DFT results

With HSE06 hybrid DFT, we obtain for SrPdAs (#63) an average volume per atom of 23.8 A^3/atom.
Calculations on a neutral nitrogen interstitial in Mg14MnGa (#187) (periodic cell with 48 atoms) with HSE12 yield a largest on-site spin moment of 4.681 μ_B.
Calculations on a (100)-oriented surface of In3GaAl2N6 (#5) (9.9-Å-thick slab) with HSE06 hybrid DFT yield a CBM depth below vacuum of 3.92 eV.
With DFT (PBEsol), we obtain for a neutral missing tin atom (next to 6 Cu and 2 Ni) in AgCuNiSn (#166) (periodic cell with 32 atoms) a density of states N(E) averaged over approximately EF ± 0.4 eV of 0.418 states/eV per atom.
With r2SCAN meta-GGA, we obtain for a (11-20)-oriented surface of Zr3N2 (#160) (4.8-Å-thick slab) a surface energy γ of 2.21 J/m2.
With BEEF-vdW, we obtain for a (001)-oriented surface of CaGa2Al (#62) (16.7-Å-thick slab) a density of states N(E) averaged over approximately EF ± 0.2 eV of 0.288 states/eV per atom.
With PET-MAD-S 1.6 (machine-learned potential), we obtain for tin on the gallium site in RuPdGaAl (#216) (1 out of 8) a substitution energy of 1.17 eV.
With DFT (PBEsol), we obtain for gallium on the silicon site in zinc metasilicate (#72) (1 out of 8) a substitution energy of 5.44 eV.
Calculations on magnesium on the gold site in Na3AuO2 (#136) (1 out of 8) with r2SCAN+rVV10 (remark: doubtful: it includes the strain energy of another functional's geometry) yield a substitution energy of -0.98 eV.
Calculations on ordered Mg0.5Hg0.5Te (#31) with AM05 yield a ΔHf of -0.50 eV per atom.
With DFT-LDA, we obtain for Pb5CdS6 (C2/m) a calculated minimum vertical band gap of 0.816 eV.
With SevenNet-0+D3(BJ) (machine-learned potential), we obtain for a neutral missing hydrogen atom in B1 potassium hydride (K-rich limit, 32-atom supercell) an E_f of -0.33 eV.